Calculated properties

Task: estimate the r²SCAN+rVV10 result for double perovskite cesium sodium bismuth chloride.
Answer: reaction energy for hydrolysis to HCl 1.21 eV per H₂O

Q: What does r²SCAN+rVV10 give for CdPdCl6 in R3 (anion: Cl)?
A: The reaction energy for hydrolysis to HCl is 0.75 eV per H₂O.

Task: estimate the r²SCAN+rVV10 result for Rb2CuInCl6 in Fm-3m (anion: Cl).
Answer: reaction energy for hydrolysis to HCl 0.26 eV per H₂O

Q: What does r²SCAN+rVV10 give for ZrCl3 (zirconium trichloride) in Pmmn (anion: Cl)?
A: The reaction energy for hydrolysis to HCl is -1.37 eV per H₂O.

Q: What does r²SCAN+rVV10 give for cryolite-type Na3ScCl6?
A: The reaction energy for hydrolysis to HCl is 0.00 eV per H₂O.